Task: estimate the HSE06 result for Pd substituting for Ag in SrAgZn2In in C2 (1 in 5).
Answer: DOS within ~0.4 eV of EF 0.450 states/eV per atom